Computed values

SrCu<sub>2</sub>GeSb<sub>2</sub> (space group P-3m1, #164) by r2SCAN -> elastic tensor component C<sub>33</sub> 63.04 GPa, elastic tensor component C<sub>44</sub> 12.85 GPa, Poisson's ratio ν<sub>H</sub> in the Hill approximation 0.374, longitudinal wave velocity of the polycrystalline aggregate 3.514 km/s, v<sub>t</sub> (polycrystal) 1.576 km/s, Debye temperature from elastic wave velocities 187.0 K
TaWSSe<sub>3</sub> (space group P-3m1, #164) by HSE06+D3(BJ) -> elastic tensor component C<sub>33</sub> 93.23 GPa, elastic tensor component C<sub>44</sub> 20.54 GPa, Poisson's ratio ν<sub>H</sub> in the Hill approximation 0.239
YCuSi (space group P63/mmc) by PBEsol -> elastic tensor component C<sub>33</sub> 113.5 GPa, elastic tensor component C<sub>44</sub> 68.47 GPa, Poisson's ratio ν<sub>H</sub> in the Hill approximation 0.245, longitudinal wave velocity of the polycrystalline aggregate 5.833 km/s, v<sub>t</sub> (polycrystal) 3.390 km/s, Debye temperature from elastic wave velocities 427.2 K
SbI<sub>3</sub> (space group P-31m, #162) by r²SCAN+rVV10 -> elastic tensor component C<sub>33</sub> 18.73 GPa, elastic tensor component C<sub>44</sub> 4.06 GPa, Poisson's ratio ν<sub>H</sub> in the Hill approximation 0.265
Cs2YScTe4 (space group P-3m1) by HSE06 -> elastic tensor component C<sub>33</sub> 56.82 GPa, elastic tensor component C<sub>44</sub> 18.12 GPa, Poisson's ratio ν<sub>H</sub> in the Hill approximation 0.254, longitudinal wave velocity of the polycrystalline aggregate 3.232 km/s, v<sub>t</sub> (polycrystal) 1.856 km/s, Debye temperature from elastic wave velocities 183.0 K
BiGaSeO<sub>6</sub> (space group P312, #149), fixed BiGaTeO<sub>6</sub> cell by r2SCAN -> elastic tensor component C<sub>33</sub> 166.8 GPa, elastic tensor component C<sub>44</sub> 60.44 GPa, Poisson's ratio ν<sub>H</sub> in the Hill approximation 0.277, longitudinal wave velocity of the polycrystalline aggregate 5.513 km/s, v<sub>t</sub> (polycrystal) 3.061 km/s, Debye temperature from elastic wave velocities 433.2 K
Lu6MoO12 (space group R-3), on the lattice of Sc6MoO12 by HSE06 -> elastic tensor component C<sub>33</sub> 425.2 GPa, elastic tensor component C<sub>44</sub> 94.58 GPa, Poisson's ratio ν<sub>H</sub> in the Hill approximation 0.346, longitudinal wave velocity of the polycrystalline aggregate 6.170 km/s, v<sub>t</sub> (polycrystal) 2.992 km/s, Debye temperature from elastic wave velocities 446.8 K
Mg<sub>3</sub>TiRh<sub>4</sub> (space group P4/mmm, #123) by PBEsol -> elastic tensor component C<sub>33</sub> 218.1 GPa, elastic tensor component C<sub>44</sub> 81.39 GPa, Poisson's ratio ν<sub>H</sub> in the Hill approximation 0.286, longitudinal wave velocity of the polycrystalline aggregate 5.715 km/s, v<sub>t</sub> (polycrystal) 3.129 km/s, Debye temperature from elastic wave velocities 426.6 K
AgCuAlInTe4 (space group I-4) by PBEsol -> elastic tensor component C<sub>33</sub> 67.53 GPa, elastic tensor component C<sub>44</sub> 26.11 GPa, Poisson's ratio ν<sub>H</sub> in the Hill approximation 0.334, longitudinal wave velocity of the polycrystalline aggregate 3.652 km/s, v<sub>t</sub> (polycrystal) 1.822 km/s, Debye temperature from elastic wave velocities 196.7 K
CdSiCl6 (space group R-3) by PBEsol -> elastic tensor component C<sub>33</sub> 74.04 GPa, elastic tensor component C<sub>44</sub> 19.78 GPa, Poisson's ratio ν<sub>H</sub> in the Hill approximation 0.268, longitudinal wave velocity of the polycrystalline aggregate 4.064 km/s, v<sub>t</sub> (polycrystal) 2.289 km/s, Debye temperature from elastic wave velocities 271.8 K
Ca<sub>2</sub>BiI (space group P3m1, #156) by PBEsol -> elastic tensor component C<sub>33</sub> 47.81 GPa, elastic tensor component C<sub>44</sub> 0.99 GPa, Poisson's ratio ν<sub>H</sub> in the Hill approximation 0.408
Pt<sub>5</sub>GaAs (space group P4/mmm, #123) by PBEsol -> elastic tensor component C<sub>33</sub> 282.1 GPa, elastic tensor component C<sub>44</sub> 80.76 GPa, Poisson's ratio ν<sub>H</sub> in the Hill approximation 0.360, longitudinal wave velocity of the polycrystalline aggregate 4.326 km/s, v<sub>t</sub> (polycrystal) 2.025 km/s, Debye temperature from elastic wave velocities 272.0 K
Cu<sub>2</sub>TeI<sub>6</sub> (space group R-3, #148) by optB88-vdW -> elastic tensor component C<sub>33</sub> 19.75 GPa, elastic tensor component C<sub>44</sub> 4.92 GPa, Poisson's ratio ν<sub>H</sub> in the Hill approximation 0.307
Hf<sub>4</sub>Mn (space group I4/m, #87) by PBEsol -> elastic tensor component C<sub>33</sub> 247.8 GPa, elastic tensor component C<sub>44</sub> 44.69 GPa, Poisson's ratio ν<sub>H</sub> in the Hill approximation 0.327, longitudinal wave velocity of the polycrystalline aggregate 3.705 km/s, v<sub>t</sub> (polycrystal) 1.881 km/s, Debye temperature from elastic wave velocities 235.2 K
Cd<sub>2</sub>CoPtN (space group P4/mmm, #123) by HSE06 -> elastic tensor component C<sub>33</sub> 458.1 GPa, elastic tensor component C<sub>44</sub> 40.39 GPa, Poisson's ratio ν<sub>H</sub> in the Hill approximation 0.376, longitudinal wave velocity of the polycrystalline aggregate 4.059 km/s, v<sub>t</sub> (polycrystal) 1.808 km/s, Debye temperature from elastic wave velocities 245.4 K
BaSrIn<sub>2</sub>Al<sub>2</sub>Te<sub>8</sub> (space group P422, #89) by r2SCAN -> elastic tensor component C<sub>33</sub> 59.05 GPa, elastic tensor component C<sub>44</sub> 12.33 GPa, Poisson's ratio ν<sub>H</sub> in the Hill approximation 0.256, longitudinal wave velocity of the polycrystalline aggregate 2.894 km/s, v<sub>t</sub> (polycrystal) 1.657 km/s, Debye temperature from elastic wave velocities 164.5 K
Y4Pd2ZnGa (space group R-3m), on the lattice of Y4Cu2ZnGa by PBEsol -> elastic tensor component C<sub>33</sub> 140.0 GPa, elastic tensor component C<sub>44</sub> 29.29 GPa, Poisson's ratio ν<sub>H</sub> in the Hill approximation 0.339, longitudinal wave velocity of the polycrystalline aggregate 4.382 km/s, v<sub>t</sub> (polycrystal) 2.162 km/s, Debye temperature from elastic wave velocities 261.4 K
BaAu<sub>2</sub> (space group P6/mmm, #191) by HSE06 -> elastic tensor component C<sub>33</sub> 47.62 GPa, elastic tensor component C<sub>44</sub> 19.99 GPa, Poisson's ratio ν<sub>H</sub> in the Hill approximation 0.327, longitudinal wave velocity of the polycrystalline aggregate 2.602 km/s, v<sub>t</sub> (polycrystal) 1.319 km/s, Debye temperature from elastic wave velocities 143.6 K
Co<sub>6</sub>HfGe<sub>4</sub> (space group P-6m2, #187) by r2SCAN -> elastic tensor component C<sub>33</sub> 305.1 GPa, elastic tensor component C<sub>44</sub> 107.4 GPa, Poisson's ratio ν<sub>H</sub> in the Hill approximation 0.310, longitudinal wave velocity of the polycrystalline aggregate 5.734 km/s, v<sub>t</sub> (polycrystal) 3.008 km/s, Debye temperature from elastic wave velocities 430.6 K
MoW3S7Te (space group P3m1) by r²SCAN+D3(BJ) -> elastic tensor component C<sub>33</sub> 54.68 GPa, elastic tensor component C<sub>44</sub> 17.13 GPa, Poisson's ratio ν<sub>H</sub> in the Hill approximation 0.210
ZrInAl2 (space group P4/mmm) by HSEsol+SOC -> elastic tensor component C<sub>33</sub> 185.6 GPa, elastic tensor component C<sub>44</sub> 53.84 GPa, Poisson's ratio ν<sub>H</sub> in the Hill approximation 0.291, longitudinal wave velocity of the polycrystalline aggregate 5.408 km/s, v<sub>t</sub> (polycrystal) 2.935 km/s, Debye temperature from elastic wave velocities 369.7 K
HfTiCo2Ge4 (space group P4mm) by HSE06 -> elastic tensor component C<sub>33</sub> 218.4 GPa, elastic tensor component C<sub>44</sub> 100.5 GPa, Poisson's ratio ν<sub>H</sub> in the Hill approximation 0.235, longitudinal wave velocity of the polycrystalline aggregate 5.492 km/s, v<sub>t</sub> (polycrystal) 3.231 km/s, Debye temperature from elastic wave velocities 433.6 K
Hf<sub>3</sub>Zr<sub>3</sub>PtPd (space group R3, #146) by r2SCAN -> elastic tensor component C<sub>33</sub> 160.4 GPa, elastic tensor component C<sub>44</sub> 46.16 GPa, Poisson's ratio ν<sub>H</sub> in the Hill approximation 0.397, longitudinal wave velocity of the polycrystalline aggregate 3.900 km/s, v<sub>t</sub> (polycrystal) 1.612 km/s, Debye temperature from elastic wave velocities 200.2 K
ordered Ba<sub>0.5</sub>Ca<sub>0.5</sub>O (space group P4/mmm, #123) by PBEsol -> elastic tensor component C<sub>33</sub> 166.0 GPa, elastic tensor component C<sub>44</sub> 46.33 GPa, Poisson's ratio ν<sub>H</sub> in the Hill approximation 0.270, longitudinal wave velocity of the polycrystalline aggregate 5.595 km/s, v<sub>t</sub> (polycrystal) 3.141 km/s, Debye temperature from elastic wave velocities 399.9 K